* NdGa<sub>2</sub> (0001) deposited on ferroelectric orthorhombic ZrO<sub>2</sub> (100): r²SCAN+rVV10 (remark: this method failed a lab check: work of separation) ideal work of separation (W<sub>sep</sub>) 1.96 J/m²
* Pd (110) deposited on BAs (110): r²SCAN+rVV10 (remark: this method failed a lab check: work of separation) ideal work of separation (W<sub>sep</sub>) 2.75 J/m²
* Ir<sub>2</sub>Si (010) deposited on NaMgF<sub>3</sub> (001): r²SCAN+rVV10 (remark: this method failed a lab check: work of separation) ideal work of separation (W<sub>sep</sub>) 0.65 J/m²
* MgSiN<sub>2</sub> (100) deposited on AlGaN<sub>2</sub> (010) [wurtzite (10-10)]: r²SCAN+rVV10 ideal work of separation (W<sub>sep</sub>) 4.15 J/m², minimum interfacial distance 1.80 Å, interface dipole Δ -0.73 eV
* SiO<sub>2</sub> (101) [P4<sub>1</sub>2<sub>1</sub>2] deposited on TeO<sub>3</sub> (0001): r²SCAN+rVV10 ideal work of separation (W<sub>sep</sub>) 2.95 J/m², minimum interfacial distance 1.67 Å, interface dipole Δ 0.93 eV
* VRh<sub>3</sub> (110) deposited on Lu<sub>2</sub>Sn<sub>2</sub>O<sub>7</sub> (110): r²SCAN+rVV10 (remark: this method failed a lab check: work of separation) ideal work of separation (W<sub>sep</sub>) 2.26 J/m²
* Sc<sub>3</sub>InN (110) deposited on Hf<sub>3</sub>Te<sub>2</sub> (001): r²SCAN+rVV10 ideal work of separation (W<sub>sep</sub>) 1.25 J/m², minimum interfacial distance 2.81 Å, contact potential difference V<sub>CPD</sub> -1.16 eV
* InGaO<sub>3</sub> (10-10) deposited on KHoS<sub>2</sub> (0001): r²SCAN+rVV10 ideal work of separation (W<sub>sep</sub>) 0.32 J/m², minimum interfacial distance 2.85 Å, interface dipole Δ 2.27 eV